r2SCAN+rVV10 gives a neutral vacant Zn site (Va_Zn) in zinc germanium nitride (No. 166) (cell size N_atoms = 28) (remark: doubtful: the moment doesn't fit the electron count, so bands are partly filled on this k-mesh) a net magnetic moment of the simulation cell (spin only) of 0.941 μB and a maximum local spin moment of 0.056 μB.

PBE gives a neutral La vacancy in LaYO3 (Cm) (under +4.5% of biaxial strain in the (10-10) plane, 30-atom cell) a net magnetic moment of the simulation cell (spin only) of 2.999 μB and a maximum local spin moment of 0.383 μB.

PBE predicts that a neutral vacant Zn site (Va_Zn) in Zn₃MgO₄ (No. 221) (cell size N_atoms = 32) has a net magnetic moment of the simulation cell (spin only) of 1.902 μB and a maximum local spin moment of 0.123 μB.

PBEsol predicts that a neutral vacant Br site (Va_Br) in RbCs₃Br₂I₂ (No. 166) (cell size N_atoms = 32) has a net magnetic moment of the simulation cell (spin only) of 0.991 μB and a maximum local spin moment of 0.017 μB.